Simulation summary

At the ωB97X-D3(BJ) level, the gas-phase reaction Ru(chd)(CO)2 + SiH3NHSiH3 → RuH(N(SiH3)2)(chd)(CO)2 (second reactant: a molecular model of an imide bridge; surface modeled: silicon nitride; chd: 1,3-cyclohexadiene) (remark: the new group bends back onto the metal, which a surface may not allow; a species has a lower, rearranged form) shows a r_H–N (broken bond, product geometry) of 2.76 Å, a Mayer bond order (MBO) of the cleaved H–N bond in the product of 0.00, a length of the new ruthenium–hydrogen bond in the reaction product of 1.59 Å, a Mayer's bond order for the new ruthenium-hydrogen bond in the reaction product of 0.86, a length of the new ruthenium–nitrogen bond in the reaction product of 2.14 Å and a Mayer's bond order for the new ruthenium-nitrogen bond in the reaction product of 0.44.
According to ωB97X-D3(BJ), the transition state of the gas-phase reaction Si(CH3)3(NHSi(CH3)3) + Si(OH)(NH2)3 → Si(CH3)3(OSi(NH2)3) + Si(CH3)3(NH2) (singlet path; second reactant: a molecular model of a silanol on nitride; surface modeled: silicon nitride) has a length of the forming H–N bond of 1.08 Å and a Mayer bond order between the bond-forming H and N atoms of 0.74.